Computed values

The (10-10) surface of CaZnGe [P-62m] (11.9 Å film) was studied in HISS (remark: doubtful: it includes the strain energy of another functional's geometry), where its surface energy equals 1.1 J/m2.